crystal	symmetry	case	method	result
YScInN3	-	(010) film, about 7 Å thick (on the ordered crystal's own axes), with Bi for the outermost Y	DFT-PBE	mean nearest-neighbour distance 2.283 Å; geometric thickness (center to center of the outermost atoms) 5.140 Å; nearest-neighbour separation between a substitutional atom and the host film 2.461 Å
GaAl3As3Bi	R3m	(11-20) surface, film 10.3 angstroms in thickness	DFT-r2SCAN	mean nearest-neighbour distance 2.479 Å; z_max − z_min of the slab's atomic positions 9.618 Å; shortest nearest-neighbor distance 2.415 Å
HfZrO4	P21/m	(010) surface, film 6.9 angstroms in thickness	DFT-PBEsol	mean nearest-neighbour distance 1.975 Å; z_max − z_min of the slab's atomic positions 6.279 Å; shortest nearest-neighbor distance 1.939 Å
CoNiGeSi	P21/m	(010) surface, 4.9 Å film	DFT-PBEsol	mean nearest-neighbour distance 2.246 Å; z_max − z_min of the slab's atomic positions 3.210 Å; shortest nearest-neighbor distance 2.209 Å